monoclinic Mo2ReS3Se2Te (Cm, monoclinic) was studied in optB88-vdW (remark: doubtful: it includes the strain energy of another functional's geometry), where its formation energy referenced to the Cm phases of Mo3S3Se2Te and Re3S3Se2Te equals 25.55 meV per atom.